First-principles data

| Formula | Symmetry | Method | G-modulus [GPa] | Elastic modulus [GPa] |
|---|---|---|---|---|
| AgBr6CuHgZn | C2 | r2SCAN+rVV10 | 6 | 15 |